First-principles data

crystal; symmetry; functional; density [g/cm³]; energy above competing phases [meV/atom]
CuRh2O3(OH); P2_1/m; r²SCAN+D4; 6.68; 31